Compound; System; Theory; Remark; Offset of the highest occupied level from that of the polar Pca2_1 film, aligned at the anions [eV]; CBO with respect to the polar Pca21 film, aligned at the anions [eV]
lanthanum-doped ZrO2, monoclinic P21/c polymorph, 6.25% cation-site substitution, 1.56% of O sites vacant as compensation; +3% biaxial strain relative to the polar phase's (001) plane, lowest-energy orientation for this phase, one Zr30La2O63 SQS cell; HSE06 on r²SCAN+rVV10 geometries; not checked against measurements; 0.03; 0.18
monoclinic ZrO2, space group P21/c, with Ce substituted on 12.5% of the cation sublattice; +2% biaxial strain relative to the polar phase's (111) plane, lowest-energy orientation for this phase, one Zr28Ce4O64 SQS cell; HSE06 on r²SCAN+rVV10 geometries; not checked against measurements; -0.16; 0.19
lanthanum and niobium co-doped tetragonal-phase ZrO2 (P42/nmc), at 6.25% and 6.25% of cation sites, respectively; 0% biaxial strain relative to the polar phase's (001) plane, lowest-energy orientation for this phase, one Zr28La2Nb2O64 SQS cell; HSE06 on r²SCAN+rVV10 geometries; not checked against measurements; -0.14; 0.06
lanthanum-doped Hf0.5Zr0.5O2, monoclinic P21/c polymorph, 12.5% cation-site substitution, 3.12% of O sites vacant as compensation; 0% biaxial strain relative to the polar phase's (001) plane, lowest-energy orientation for this phase, one Hf14Zr14La4O62 SQS cell; HSE06 on r²SCAN+rVV10 geometries; not checked against measurements; -0.02; -0.13
Nd-doped antipolar orthorhombic Pbca HfO2 with 6.25% Nd on the cation sites and 1.56% charge-compensating O vacancies on the O sites; 0% biaxial strain relative to the polar phase's (111) plane, lowest-energy orientation for this phase, one Hf30Nd2O63 SQS cell; HSE06 on r²SCAN+rVV10 geometries; "not checked against measurements; 4f levels left out"; -0.08; 0.09
tetragonal (P42/nmc) HfO2 with Ce on 12.5% of the cation sites; clamped to the polar phase's (111) plane at -2% biaxial strain, in its own lowest orientation, one quasi-random Hf28Ce4O64 cell; HSE06 on r²SCAN+rVV10 geometries; "not checked against measurements; the tetragonal cell is distorted, and is tetragonal only on average"; -0.10; -0.13
Ba-doped antipolar orthorhombic Pbca ZrO2 with 6.25% Ba on the cation sites and 3.12% charge-compensating O vacancies on the O sites; -2% biaxial strain relative to the polar phase's (111) plane, lowest-energy orientation for this phase, one Zr30Ba2O62 SQS cell; HSE06 on r²SCAN+rVV10 geometries; not checked against measurements; -0.12; 0.01
Sc-doped antipolar orthorhombic Pbca ZrO2 with 12.5% Sc on the cation sites and 3.12% charge-compensating O vacancies on the O sites; 0% biaxial strain relative to the polar phase's (111) plane, lowest-energy orientation for this phase, one Zr28Sc4O62 SQS cell; HSE06 on r²SCAN+rVV10 geometries; "not checked against measurements; the polar phase is strongly distorted"; -0.11; -0.04